Computed values

| Formula | Space group | Case | Functional | Remark | Result |
|---|---|---|---|---|---|
| free-standing (110) film of 10 cation layers cut from zinc blende (F-43m) GaN | - | Miller indices referred to a 4.5 × 4.5 × 4.5 Å cell, 2×2 surface cell, 6 H2O adsorbed per 57 Å² cell on each surface | r2SCAN+rVV10 | not checked against measurements; some molecules are loosely bound and turn easily; sensitive to the arrangement of H | magnitude of the difference between its faces' vacuum levels 0.01 eV; change in ionisation energy from the bare film (from the bulk band edge, mean of both faces) -0.93 eV |
| HZO | Pc, No. 7 | complex of N at the O position and N at the O position, polar orthorhombic phase, Hf and Zr in alternate (001) planes, charge -1, spin 1/2, on the O site with 2 Hf and 1 Zr at a mean 2.11 Å and the O site with 2 Hf and 2 Zr at a mean 2.19 Å, about C1 symmetry, nucleus: Hf with 6 O at 2.04 to 2.25 Å and 1 N at 2.17 Å, 2.17 Å from the atom with the most spin | r2SCAN on HSE06 geometries | this charge is never the stable one | net spin on the atom (in its Voronoi cell) -0.006 electrons |
| amorphous In2O3 | - | In atom (bonded to 5 O at 2.03 to 2.31 Å), non-defective cell, melt-quench realization 6 | r²SCAN | such values missed their lab check, which had only other elements; a learned potential made the glass; the sign means little, as η is near 1 | quadrupole coupling C_Q of ¹¹⁵In -162 MHz; field-gradient asymmetry η 0.99 |
| H/Si(111) at 1 ML coverage (one H atop each surface Si) | - | band of the bend of SiH bonded to three Si (8 modes per cell) at the reacting site after the step Si-H* + Hf(NEtMe)4 → Si-Hf(NEtMe)3* + HNEtMe, simulation cell of 1.2 nm² | r2SCAN+rVV10 | not checked against measurements; the product may have lower forms | infrared intensity (per cell, field normal to the surface) 0.1 km/mol |
| a Ge dangling bond (backed by two Ge and one O) near the interface of HfO2 on Ge(001) | - | 0.4 Å into the Ge from interface 2, the lower (001) face of Ge against HfO2, total charge 0, reaction: Ge-H + H2O → Ge-OH + H2 | r²SCAN | one path at one site in one model; an end point may not be fully relaxed; may include a change elsewhere in the stack; the climb out of an intermediate well exceeds this barrier; more than one step, with one saddle converged; not checked against measurements | reverse barrier 0.38 eV |
| a-In–Ga–Zn–O with cation ratio In:Ga:Zn = 3:2:1 | - | In atom (with a share of the trapped electrons; neighbours O at 2.15, 2.18 and 2.33 Å; nearest metal In at 3.02 Å; 4.11 Å from the defect) at an O vacancy holding one H (charge -1; as H on metal; the missing O was bonded to 1 In, 1 Ga and 2 Zn; nearest metals Ga at 1.8 Å, Zn at 2.1 Å, In at 2.4 Å, Zn at 2.7 Å and Ga at 3.2 Å) | LAK on r2SCAN geometries | such values missed their lab check, which had only other elements; a learned potential made the glass; it may ionize in a larger cell; metals trap two of the electrons, and in HSE06 such forms are almost never as stable as charge +1; the sign means little, as η is near 1 | quadrupole coupling C_Q of ¹¹⁵In 221 MHz; field-gradient asymmetry η 0.90 |
| an extra In atom in densified amorphous SiO2 | - | charge 0, mean over cells' lowest sites | DD-PBE0 on r2SCAN geometries | not checked against measurements; the glass is a bond-switching model | solution energy (against a free In atom) 0.50 eV |
| a-Ga2O3 | - | reaction Ga-O + H2 → Ga-H + H-O of one molecule with one Ga-O bond, at one 1.78 Å bond selected for low transition-state and product energies, attacked Ga coordinated by 4 O, leaving O by 2 Ga, Ga–O–Ga angle 140° | transition-state theory on r2SCAN+rVV10 | not checked against measurements; a learned potential made the glass; may be several orders of magnitude too high; the search is unsure in glasses with a metal; reducing the cations instead may be far more favourable; the attacked bond doesn't fully break; no tunnelling or back reaction | log10 of the rate constant in s⁻¹ (once the molecule is beside the bond, 25 °C) 7.8; log10 of the rate per bond in s⁻¹ (in equilibrium with the gas at 1 bar, 25 °C) -3.9 |
| reaction HCOOH* → HCO* + OH* on Ir(211) precovered with 1.6 (MeCp) per nm² | - | A = 1.82 nm² | rev-vdW-DF2 | not checked against measurements | reaction energy (each species adsorbed separately) -0.86 eV |
| a-HfO2-coated a-InGa3Zn2O8 | - | added F atom (bonded to 2 Hf at 2.14 to 2.16 Å with an angle of 100°; 0.5 Å into the amorphous HfO2 from the interface) at an O vacancy with added 2 F (charge 0; 0.2 Å into the amorphous HfO2 from the interface) in a stack | PBEsol ΔSCF on HSE06 geometries | atoms' shifts narrowly missed their lab check; one small model of the interface; includes a wider rearrangement of the stack; a lower structure may be missing | core-level F 1s binding energy (on a scale that puts the mean O 1s line of the amorphous HfO2 at 531 eV, calibrated to one measured line of each element) 686.10 eV |
| a-In–Ga–Zn–O with cation ratio In:Ga:Zn = 2:1:2 | - | O atom (bonded to 2 Ga and 1 Zn; 2.69 Å from the defect) at an O vacancy holding two H (charge 0; as two H on metals; the missing O was bonded to 1 In, 1 Ga and 1 Zn; nearest metals Ga at 1.7 Å, Zn at 2.1 Å, In at 2.2 Å, Zn at 3.4 Å and Ga at 3.5 Å) | LAK on r2SCAN geometries | such values missed their lab check; a learned potential made the glass | quadrupole coupling C_Q of ¹⁷O 2.70 MHz |
| monoclinic ZrO2 | P21/c | Cl on O's site, on the O site with 3 Zr neighbours at a mean 2.09 Å, net spin 1 μB at charge +2 and 0 μB at charge +1 | DD-r2SCAN | one charge is never the lowest (negative U); such values missed their lab check | effective phonon energy (charge +2, along the +2/+1 configuration coordinate) 29 meV; relaxation energy (charge +1, from the geometry of charge +2) 1.42 eV; Huang Rhys factor (charge +1, from the geometry of charge +2) 39; effective phonon energy (charge +1, along the +2/+1 configuration coordinate) 32 meV; emission width at 0 K (electron capture at charge +2) 0.57 eV |
| a-In–Ga–Zn–O with cation ratio In:Ga:Zn = 5:1:3 | - | In atom (with a share of the trapped electrons; neighbours O at 2.18, 2.19, 2.28, 2.31 and 2.52 Å; nearest metal In at 2.91 Å; 1.89 Å from the defect) at an O vacancy with one H 2.5 Å away (charge -1; as H on metal; the missing O was bonded to 2 In, 1 Ga and 1 Zn; the metals nearest to the vacant site are In at 1.8 Å, In at 1.9 Å, In at 2.7 Å, In at 3.3 Å and Ga at 3.6 Å) | HSE06 on r2SCAN geometries | such values missed their lab check, which had only other elements; a learned potential made the glass; it may ionize in a larger cell; metals trap two of the electrons, and in HSE06 such forms are almost never as stable as charge +1; the sign means little, as η is near 1 | quadrupole coupling C_Q of ¹¹⁵In -251 MHz; field-gradient asymmetry η 0.91 |
| clean Ge(100)-p(2×2) surface with asymmetric dimers | - | N atom (in C6H14N; bonded to 2 C, and to Ge of the surface) of the adsorbed product of the step SiH3(NiPr2) → SiH3* + NiPr2*, at a coverage of 0.78/nm² | r2SCAN+rVV10 | the product may have lower forms | bond length N-C 1.47 Å; bond length N-Ge (to the surface) 1.85 Å; height above the adsorbate-free surface's top heavy atom 1.5 Å |
| intermediate of the gas-phase protolysis TaI5 + HN(CH3)2 → Ta(N(CH3)2)I4 + HI | - | singlet PES, new Ta–N bond alongside the initial H–N bond, without any other reacting bonds | PW6B95-D3(BJ)//ωB97X-D3(BJ) | not checked against measurements | enthalpy at 298 K relative to the separated reactants 11.6 kJ/mol |
| bare Ag(111) | - | ordered monolayer of the carboxylic acid C12H25NO2 (R-COOH → RCOO* + ½ H2, R = 11-aminoundecyl), 4.63 molecules per nm², 1 per cell | rev-vdW-DF2 | this kind of calculation missed its lab check; such changes were mostly too negative | change in work function on coating -0.47 eV |
| fluorinated monoclinic HfO2(001), with 7.6 bridging F per nm² | - | F atom (in F5Mo; bonded to Mo, and to Hf of the surface) of reacted MoF6 (split into F5Mo (on Hf and O) and F (on Hf)), coverage 0.95 per nm² | PBEsol ΔSCF on r2SCAN+rVV10 geometries | its lab check passed, but had no case like this; one of several forms of this termination; the surface is metastable, as it has a lower form; other products may be lower | core-level F 1s binding energy (from the vacuum level of the adsorbate-free surface, calibrated to one measured line) 691.63 eV |
| aluminum nitride | P63mc, No. 186 | ordered substitutional alloy with Sc occupying 1/4 of the Al sites, wurtzite-type, uncharged Al3ScN4 cell in space group P3m1 with full (0001) monolayers of Sc | r²SCAN | a metastable form, as the cell has a lower one with no load | mean lattice constant a (of the host's cell) 3.194 Å; mean lattice constant c (of the host's cell) 5.133 Å |
| gas-phase dissociation WO2(NEt2)2 → WO(NEt2)2 + O | - | - | PBE0-D3(BJ)//ωB97X-D3(BJ) | not checked against measurements | bond dissociation energy at 0 K 7.17 eV |
| Al(C2H5)3F adsorbed on Al-terminated D023-ZrAl3(110) | - | - | rev-vdW-DF2 | - | net Bader charge on the adsorbate -0.98 e; work function change on adsorption (one adsorbate per 1.47 nm²) 0.17 eV; highest harmonic wavenumber of the adsorbate 3004 cm-1 |
| S substituted for Mo at the coincidence interface of tetragonal MoSi2(110) and the Ru(0001) surface | - | area per solute 1.24 nm², surface cell ratio 7:19, relative rotation 4.2°, residual Ru strain 1.6% / 1.3% | r²SCAN | not checked against measurements; an idealized interface, with no sites tried inside the Ru | segregation energy from a substitutional site in bulk MoSi2 (negative if bound) (most stable site) -3.38 eV |
| Ag monomer at a close-packed step on Al(100) | - | - | r2SCAN+rVV10 | - | energy at the step's foot relative to the terrace -0.196 eV |
| MoI3–I bond-breaking step MoI4* → MoI3* + I* on Si-terminated Mo3Si(110) with 7.4 CH3 nm⁻² preadsorbed | - | A = 1.35 nm² | harmonic transition-state theory on rev-vdW-DF2 | this method missed its lab check on clean surfaces' barriers; the layer has a lower arrangement that the search missed; the layer rearranges into a higher form than its reference, and a lower one may exist; only an estimate, as no saddle converged; may be too fast, as any rise to the separated fragments isn't counted | log10 of the forward rate constant in s⁻¹ (200 °C) 5.5; log10 of the forward rate constant in s⁻¹ (300 °C) 6.6; log10 of the forward rate constant in s⁻¹ (400 °C) 7.4 |
| aluminum antimonide | F-43m, No. 216 | recoil event initiated on the antimony sublattice, 24.8 eV transferred to an atom coordinated to 4 Al, single event, 144 atoms per cell, 0 K, initial momentum along [-0.08 -1 -0.75], 33° off the direction to a bonded atom, Sb lying 4.3 Å downrange at a lateral offset of 0.7 Å | r2SCAN molecular dynamics | - | kinetic energy of the struck atom (at 8.43 fs) 23.40 eV; kinetic energy of the struck atom (at 10.27 fs) 22.70 eV; kinetic energy of the struck atom (at 16.02 fs) 19.87 eV; kinetic energy of the struck atom (at 24.36 fs) 16.30 eV; kinetic energy of the struck atom (at 34.54 fs) 13.78 eV; kinetic energy of the struck atom (at 50.97 fs) 6.33 eV |